Calculated properties

Compound; Space group; System; Theory; Remark; Result; measured
lead titanate (PbTiO3); R32; -; PBE; -; "theoretical density 7.220 g/cc; average nearest-neighbour interatomic distance 2.066 Å; lattice parameter along the a axis 5.770 Å; lattice constant c 14.51 Å; mean bond length between the Ti site and its 6 nearest neighbours 2.016 Å"; PbTiO3 (tetragonal, P4mm): density 7.94 g/cm³ (calculated from crystal structure)
PdCu2AuSn2; I4mm; -; PBEsol; -; ρλ product along [001] 18.74 10⁻¹⁶ Ω m²; -
CoCuGeSi; Pmc21; -1.2% uniaxial strain along [010]; optB88-vdW; -; density of states within about 0.2 eV of the Fermi energy 0.308 states/eV per atom; -
ordered ZrSi0.75Ge0.25; P2/m; -; PET-OMat-S (machine-learned potential); -; compression modulus 103 GPa; -
CoNi3; P63/mmc; -; MEAM (force field); -; energy difference ΔE with respect to the R-3m phase 16.77 meV/atom; -
InGaS3; C2/m; +2% biaxial strain in the (100) plane; PBE; -; "longest Ga–neighbour distance in the first coordination sphere 2.366 Å; strain along the (100) plane normal -3.087 %"; -
ZrWSn2Se4S4; C2/m; -0.75% biaxial strain in the (100) plane; MS2; doubtful: the average over energy may be far from the value at the Fermi level itself, and can even change the other way; density of states within about 0.4 eV of the Fermi energy 0.427 states/eV per atom; -
ordered MoS1.25Se0.75; P3m1; +1% biaxial strain in the (0001) plane; GFN1-xTB (tight binding); doubtful: it relaxed to a cell whose proportions differ from the given one's by over 8%; "strain energy 1.986 meV/atom; direction-averaged in-plane stress σip (positive for tension) 1.674 GPa"; -
Ni4MgGe; P-6m2; at 10 GPa; PET-OMat-S (machine-learned potential); -; cell volume per atom 11 Å³/atom; -
ordered Hf0.5Zr0.5SiS4; I-4m2; -; MACE-MPA-0 (machine-learned potential); -; "C44 37.21 GPa; νH 0.326; longitudinal wave speed cL in a polycrystal 5.412 km s⁻¹; shear sound speed (polycrystalline) 2.751 km s⁻¹; Debye temperature from elastic constants 330.5 K"; -
HfSSe; P3m1; -; LDA; -; cell volume per atom 22 Å³/atom; -
Ca2Pb3Ge3; P-4m2; -; PET-MAD-S 1.6 (machine-learned potential); -; lowest optical phonon frequency at Γ (imaginary shown as negative) -73.46 cm-1; -
indium monoselenide (InSe); -; sheet; LDA; -; VBM depth below vacuum 6.2 eV; -
FeCo2NiB4; Pm; -1.5% biaxial strain in the (100) plane; PBE; -; cell volume per atom 8 Å³/atom; -
BiSbTe3; -; sheet; r2SCAN; -; conduction band minimum below the vacuum level 4.4 eV; -
Fe2PtNi9; Cmmm; -; PET-OMat-S (machine-learned potential); -; lowest optical phonon frequency at Γ (imaginary shown as negative) 88.76 cm-1; -